* fluorite-type NiSi2, P dopant on a Si site (P_{Si}): GGA-PBEsol (remark: not checked against measurements) isotropic elastic dipole (positive for lattice expansion) 1.1 eV
* cubic GaAs, N–vacancy defect pair (N_{As}–V_{Ga}), charge -2, spin 1/2, about C1 symmetry, nucleus: Ga with 4 As at 2.44 to 2.47 Å, 2.44 Å from the atom with the most spin: r2SCAN on HSE06 geometries (remark: the isotropic part lacks core polarization; in a test radical the isotropic part was over 25% off the all-electron value) gallium-69 contact hyperfine constant -27.4 MHz, dipolar hyperfine coupling T(⁶⁹Ga) (A∥ = A_iso + 2T) 1.90 MHz
* SiN(CH3)2* + H* → HN(CH3)2* + Si* step on the Si-terminated (112) facet of tetragonal WSi2: RPBE//rev-vdW-DF2 (remark: not checked against measurements) ΔEr (each adsorbed species calculated separately) -0.09 eV
* unsupported 8-cation-layer slab model of the (110) surface of cubic fluorite CeO2 (Fm-3m), per face and per 42 Å² cell: 1 O exchanged, each for 2 F: r2SCAN+rVV10 (remark: not checked against measurements) layer-averaged bond length for cation layer 1 (layer 1 outermost, both faces averaged) 2.259 Å, layer-averaged bond length for cation layer 2 (layer 1 outermost, both faces averaged) 2.343 Å, layer-averaged bond length for cation layer 3 (layer 1 outermost, both faces averaged) 2.350 Å, layer-averaged bond length for cation layer 4 (layer 1 outermost, both faces averaged) 2.350 Å
* theta-Al2O3 in No. 12, H interstitial (H_{i}), charge 0, spin 1/2, about Cs symmetry, nucleus: O with 1 H at 1.52 Å and 3 Al at 1.78 to 1.92 Å, 1.52 Å from the atom with the most spin: r2SCAN on HSE06 geometries (remark: this charge is never the stable one; in a test radical the isotropic part was over 25% off the all-electron value) ¹⁷O Fermi contact term -144 MHz, electron–nuclear dipolar coupling constant T for ¹⁷O (A∥ = A_iso + 2T) -32.4 MHz
* monoclinic HfO2 in P21/c, interstitial Cu, charge +2, spin 1/2, about Ci symmetry, nucleus: Hf with 7 O at 2.04 to 2.20 Å, 2.96 Å from the atom with the most spin, mean of 2 alike: r2SCAN on HSE06 geometries net spin within the atom's Voronoi cell -0.003 electrons
* gas-phase reaction ReF5⁻ → ReF4⁻ + F: ωB97M-V//ωB97X-D3(BJ) (remark: not checked against measurements; a ground state's spin is unsure) dissociation energy at 0 K 4.28 eV
* *CH3C(CH)CH2 → *CH3C(CH)CH + *H on the Al/Ni-terminated NiAl(110) facet: harmonic transition-state theory on r2SCAN+rVV10//rev-vdW-DF2 (remark: the same calculation in rev-vdW-DF2 missed its lab check on barriers) log10 of the forward rate constant in s⁻¹ at 200 °C 7.6, log10 of the forward rate constant in s⁻¹ at 300 °C 8.6, log10 of the forward rate constant in s⁻¹ at 400 °C 9.4, log10 of the reverse reaction rate per site in s⁻¹ at unit coverages and 300 °C 6.6
* polar Pca2₁ phase of Hf0.5Zr0.5O2 with 6.25 cat.% Si, biaxially strained (-2%) (001) film, single Hf15Zr15Si2O64 SQS, coherent polarization reversal by exchange of the polar and nonpolar spacer layers: GGA-PBEsol (remark: the same calculation in r2SCAN+rVV10 missed its lab check; real films switch at far lower fields) Ec (intrinsic, max. path slope, forward) 8.9 MV/cm, intrinsic coercive field from the maximum slope of the switching path, backward 8.8 MV/cm
* amorphous Ga-Zn-O with Ga:Zn = 1:5, O atom (bonded to 4 Zn; 3.58 Å from the defect) at interstitial H (charge -1; as a hydroxyl; nearest metals Ga at 2.4 Å, Zn at 2.5 Å, Zn at 2.5 Å, Zn at 2.6 Å and Zn at 3.0 Å): LAK on r2SCAN geometries (remark: such values missed their lab check; a learned potential made the glass; it may ionize in a larger cell; metals trap two of the electrons, and in HSE06 such forms are almost never as stable as charge +1; includes a lasting rearrangement of the glass) C_Q(¹⁷O) 1.64 MHz
* amorphous oxide with a metal composition of In:Ga:Zn = 4:2:3, O atom (bonded to 2 In and 2 Zn; 3.61 Å from the defect) at interstitial H (charge +1; as a hydroxyl; nearest metals Zn at 2.5 Å, Zn at 2.7 Å, Zn at 2.8 Å, In at 2.9 Å and Ga at 3.6 Å): r2SCAN meta-GGA (remark: such values missed their lab check; a learned potential made the glass) C_Q(¹⁷O) -2.81 MHz, electric-field-gradient (EFG) asymmetry η 0.87
* SiBr3Cl adsorbed on Mo/Si-terminated tetragonal MoSi2(110): r2SCAN+rVV10//rev-vdW-DF2 (remark: the same calculation in rev-vdW-DF2 missed its lab check on binding energies) harmonic ΔG_ads at 200 °C, 10 Pa -1.01 eV, harmonic ΔG_ads at 300 °C, 10 Pa -0.75 eV, harmonic ΔG_ads at 400 °C, 10 Pa -0.50 eV
* clean Ru(0001) surface, C atom (bonded to 3 H and N; one of 2 alike) of intact adsorbed HNMe2, coverage = 0.99/nm2: RPBE ΔSCF on r2SCAN+rVV10 geometries (remark: not checked against measurements) core-level C 1s binding-energy shift (relative to C bonded to 3 H and N in gaseous HNMe2, after adding the adsorbate-free surface's work function) -0.94 eV
* non-crystalline Na2Si2O5, reaction Si-O + H2O → Si-OH + H-O of one molecule with one Si-O bond, one typical site, d(Si–O) = 1.56 Å, ∠Si–O–X = 112°, 113° and 144° to this bond, attacked Si coordination 4 O, leaving O coordination 1 Si + 3 Na: r2SCAN+rVV10 (remark: barely checked against measurements; a learned potential made the glass; other bonds change too; probably about 0.2 eV too low, to judge by coupled cluster on molecules; the search is unsure in glasses with a metal; the attacked bond doesn't fully break; includes a lasting rearrangement of the glass) saddle-point energy (isolated molecule + pristine glass taken as zero) 1.01 eV
* surface reaction SiH3SiH_ads → SiH3_ads + SiH_ads at the Ni/Si-terminated (111) surface of NiSi: r2SCAN+rVV10//rev-vdW-DF2 (remark: the same calculation in rev-vdW-DF2 missed its lab check; the surface itself rearranges) forward barrier Ea,fwd, referenced to the adsorbed reactant 0.15 eV
* aqueous conversion of [In(C3H4N2)2(H2O)4]³⁺ (octahedral, singlet, ligand bound by 2 ring N, protonated at ring N ×2) to [In(C3H4N2)2(H2O)5]³⁺ (pentagonal bipyramidal, singlet, ligand bound by 2 ring N, protonated at ring N ×2), balanced by liquid water; ligand, in any protonation state: imidazole: ωB97M-V/SMD//B3LYP-D4 with no outer waters (remark: not checked against measurements) Gibbs energy change under standard-state conditions at 25 °C 8.1 kJ mol⁻¹
* bare Mo(110) versus amorphous Si3N4 with 4.3 NH2 and 4.3 NH per nm², initial uptake of MoCl5 after the inhibitor butyl(dimethylamino)dimethylsilane (100 Pa; a layer with a one-molecule gap in each cell wherever it stays), precursor at 10 Pa: transition-state theory on rev-vdW-DF2//r2SCAN+rVV10 (no better than guessing on published processes) (remark: this method missed its lab check on sticking probabilities; first steps on ideal surfaces, not a film's selectivity; one patch of a glass that a learned potential made; the slab has a lower form; this approach missed its lab check on selectivity; uptake on Mo(110) is rough; uptake on Si3N4 may be too high) log10 of the ratio of the uptake rate on Mo(110) to that on Si3N4 at 250 °C 0.0, log10 of the ratio of the uptake rate on Mo(110) to that on Si3N4 at 400 °C 0.5
* reaction cyclo[CH2CH2CH2CHCH2CH2CHCH]* → cod* + H* on Si-terminated PtSi(011) (axes b < a < c), cod: 1,5-cyclooctadiene: optB88-vdW//rev-vdW-DF2 (remark: not checked against measurements) ΔEr (each adsorbed species calculated separately) 0.13 eV
* WO2Cl2* + BH2* → WO2Cl* + BH2Cl* on W(110): r2SCAN+rVV10//rev-vdW-DF2 (remark: this method puts whole depositions too far uphill; a pose with a barely broken bond is lower) ΔEr (each adsorbed species calculated separately) 0.21 eV
* few-layer MoSe2 (N = 5, stacking order AbA BcB AbA BcB AbA), sites labeled bottom to top, uppercase for anions and lowercase for cations: DFT-LDA (remark: not checked against measurements) cell parameter a (kept at the isolated-layer value) 3.244 Å, electrostatic potential difference (vacuum above minus vacuum below) 0.0 mV, out-of-plane 2D polarisation (positive upwards) 0.000 pC/m
* the gas-phase dissociation CrO2Cl(NH2)⁺ → CrO2Cl + NH2⁺: ωB97M-V//ωB97X-D3(BJ) (remark: not checked against measurements; unsure, as CCSD(T) disagrees; the double hybrid and the other functionals disagree) dissociation energy at 0 K 3.48 eV
* low-density amorphous SiO2, one N2 molecule: transition-state theory on PBE0-D3(BJ) on r2SCAN+rVV10 geometries (remark: not checked against measurements; the glass is a bond-switching model; uncertain by an order of magnitude or more; a real film may be far more permeable; in some cells one of the path's saddles is unconfirmed, so the barrier may be too low, or the top is approximate, as no saddle converged, or what the saddle joins is unconfirmed, or the barrier is only a lower bound for its path) lg P at 25 °C (permeability P in mol/(m·s·Pa), dilute permeant, median over 5 cells) -14.1, lg P at 200 °C (permeability P in mol/(m·s·Pa), dilute permeant, median over 5 cells) -14.0, lg P at 400 °C (permeability P in mol/(m·s·Pa), dilute permeant, median over 5 cells) -13.9, lg P at 900 °C (permeability P in mol/(m·s·Pa), dilute permeant, median over 5 cells) -13.7
* Al(CH3)3/Rh(111) adsorption system: rev-vdW-DF2 adsorption-induced change in zero-point energy 0.03 eV, net Bader charge of the adsorbate 0.80 e, ΔΦ_ads at an area of 1.01 nm² per adsorbate -0.68 eV, largest harmonic frequency of the adsorbed species 3014 cm-1
* CoSi2 in No. 225, substrate-free layer, 0.71 nm thick, parallel to the (100) plane, 5-atomic-layer slab, Si termination on both surfaces, ordered Cl overlayer adsorbed on the upper one at a coverage of 7.1 atoms/nm², 300 K, current ∥ [011]: PBEsol on rescaled r2SCAN geometries (remark: not checked against measurements) G_ball/W (ΔEF = -0.2 eV) 7.54 G₀/nm, G_ball/W (ΔEF = -0.1 eV) 6.92 G₀/nm, G_ball/W (ΔEF = +0.1 eV) 7.30 G₀/nm, G_ball/W (ΔEF = +0.2 eV) 7.82 G₀/nm
* gaseous AlMe(O2CH), name: (formato)(methyl)aluminium: binary-encounter-Bethe (BEB) theory on Hartree-Fock orbitals with an ωB97M-V threshold (remark: not checked against measurements) electron-impact ionization rate constant (Maxwellian EEDF, Te = 2 eV) 6.5e-16 m³/s, electron-impact ionization rate constant (Maxwellian EEDF, Te = 3 eV) 3.3e-15 m³/s, electron-impact ionization rate constant (Maxwellian EEDF, Te = 5 eV) 1.6e-14 m³/s, electron-impact ionization rate constant (Maxwellian EEDF, Te = 10 eV) 7.3e-14 m³/s
* isolated system of one neutral iodine atom and one neutral platinum atom, lowest-lying state found, central collision (b = 0), energy in the centre-of-mass frame: scalar-relativistic Hartree-Fock (remark: not checked against measurements) minimum interatomic separation R_min in a collision at 300 eV 1.030 Å, minimum interatomic separation R_min in a collision at 1000 eV 0.771 Å, minimum interatomic separation R_min in a collision at 3000 eV 0.567 Å
* zinc-blende GaP in F-43m, Li on Ga's site, in its lowest form at each charge: HSE06 hybrid DFT (remark: not checked against measurements) ΔEf (q = -2, EF = E_VBM) at a hydrostatic volume change ΔV/V0 = -1.5% -3 meV, ΔEf (q = -2, EF = E_VBM) at a hydrostatic volume change ΔV/V0 = +1.5% -4 meV, formation energy shift for q = -2 at EF = EV under -2% in-plane biaxial strain on (001), energetically preferred orientation -185 meV, formation energy shift for q = -2 at EF = EV under +2% in-plane biaxial strain on (001), energetically preferred orientation -297 meV, formation energy at -1% strain under [110] uniaxial stress relative to the unstrained crystal, charge state -2, energetically most favourable orientation, Fermi level at the valence band maximum -123 meV, formation energy at +1% strain under [110] uniaxial stress relative to the unstrained crystal, charge state -2, energetically most favourable orientation, Fermi level at the valence band maximum -71 meV
* the gas-phase dissociation V(OH)4 → V(OH)3 + OH: ωB97M-V//ωB97X-D3(BJ) (remark: not checked against measurements) bond dissociation energy D_0 3.76 eV
* amorphous In-Zn-O with In:Zn = 1:3, O atom (bonded to 4 Zn; 2.98 Å from the defect) at an O vacancy holding two H (charge +2; as one H on metal and a hydroxyl; the missing O was bonded to 2 In and 2 Zn; nearest metals Zn at 1.8 Å, Zn at 2.3 Å, In at 2.5 Å, In at 2.6 Å and Zn at 2.8 Å): LAK on r2SCAN geometries (remark: such values missed their lab check; a learned potential made the glass) C_Q(¹⁷O) 2.22 MHz
* β-Si3N4, C–O defect pair (C_{N}–O_{i}), energetically preferred configuration in each charge state: HSE06 hybrid DFT (remark: the supercell may bias an open shell's anisotropy; not checked against measurements) slope of the defect formation energy versus biaxial strain in the (001) plane (tensile positive) for charge state 0 -136 meV/%, minimum ∂E_form/∂ε over orientations, uniaxial tension along [100] with lateral relaxation, charge state 0 -77 meV/%, maximum ∂E_form/∂ε over orientations, uniaxial tension along [100] with lateral relaxation, charge state 0 1 meV/%
* isolated system of one neutral zinc atom and one neutral cesium atom, lowest state found, E(AB) − E(A) − E(B): scalar-relativistic PBE0 (remark: not checked against measurements) two-body interaction energy at 3.5 Å separation 0.024 eV, two-body interaction energy at 3.75 Å separation -0.047 eV
* HfF4(100), reaction Hf(Me2amd)2* + 2 F* → Hf vacancy + HfF2(Me2amd)2(g) (Me2amd = N,N'-dimethylacetamidinate) at a top Hf atom (originally bonded to 6 F), 1.52 nm² cell: HSE06-D3(BJ)//r2SCAN+rVV10 (remark: not checked against measurements; a state may be metastable) ΔE_des of the etch product 3.97 eV